Simulation summary

compound	symmetry	system	method	calculated electronic band gap [eV]
LiO$_8$	No. 8	at 6 GPa	HSE06	0.00